Within PBE0@PBE, a sheet of Bi3AsSe6 (+2.4% uniaxial strain along a shortest lattice vector) is found to have a theoretical energy band gap of 1.68 eV. A sheet of In2Te3 was studied in PBE+D3(BJ), where its vacuum work function equals 5.34 eV. Ag3Al2Cu3 in Pm was studied in DFT-LDA, where its D(E) averaged from about 0.2 eV below to about 0.2 eV above E_F equals 0.265 states/eV per atom. CdSSeZn in P3m1 ((0001) biaxial strain, ε = -2.25%) was studied in PET-OMat-S (machine-learned potential), where its lowest zone-center optical phonon frequency (negative if imaginary) equals 44.91 cm-1. Within DFT (PBE), Ga3O6Sc in Cm ((001) biaxial strain, ε = -1.2%) is found to have a theoretical smallest direct gap of 2.566 eV. A freestanding sheet of NbS8Sn3 was studied in r2SCAN meta-GGA, where its D(E) averaged from about 0.2 eV below to about 0.2 eV above E_F equals 0.351 states/eV per atom. Within GW (G₀W₀@LDA), BrClCsTl in P4mm is found to have a theoretical smallest direct gap of 4.853 eV. Within DFT (PBEsol), Nb3O8Zr in Cmmm (under biaxial strain of +3.6% in the (010) plane, other dimensions fixed) (remark: doubtful: the average over energy may be far from the value at the Fermi level itself, and can even change the other way) is found to have a D(E) averaged from about 0.4 eV below to about 0.4 eV above E_F of 0.850 states/eV per atom.